DFT results

HSE06 on r2SCAN+rVV10 geometries run on a free-standing (001) film of 8 cation layers cut from tetragonal (P42/nmc) Hf0.5Zr0.5O2, indexed on a 3.6 × 3.6 × 5.2 Å cell, Hf and Zr in alternate planes, bare (remark: not checked against measurements) finished: surface energy (mean of both faces) = 1.30 J/m2, energy relative to the bulk monoclinic (P21/c) phase = 384.3 meV per cation, energy of the crystal that it was cut from relative to the bulk monoclinic (P21/c) phase = 124.3 meV per cation, magnitude of the difference between its faces' vacuum levels = 0.00 eV
r2SCAN on r2SCAN+rVV10 geometries run on unsupported 4-cation-layer (010) slab cleaved from ferroelectric o-ZrO2 (Pca21), polar c axis, bare surfaces (remark: not checked against measurements) finished: surface energy (mean of both faces) = 1.84 J/m2, energy relative to the bulk monoclinic (P21/c) phase = 821.7 meV per cation, energy of the crystal that it was cut from relative to the bulk monoclinic (P21/c) phase = 50.0 meV per cation, magnitude of the difference between its faces' vacuum levels = 0.00 eV
LDA on r2SCAN+rVV10 geometries run on unsupported (110) nanosheet comprising 6 cationic layers of t-HfO2 (P42/nmc), indexed to lattice parameters 3.6, 3.6 and 5.2 Å, both faces N-substituted, each with 1 × (2 N for 3 O) per 26 Å² cell (remark: not checked against measurements; it may have no barrier to the lower form; only metastable) finished: surface energy (mean of both faces, relative to the crystal and free NH3 and H2O at 0 K) = 5.12 J/m2, energy relative to the bulk monoclinic (P21/c) phase and free NH3 and H2O at 0 K = 1500.7 meV per cation, magnitude of the difference between its faces' vacuum levels = 0.00 eV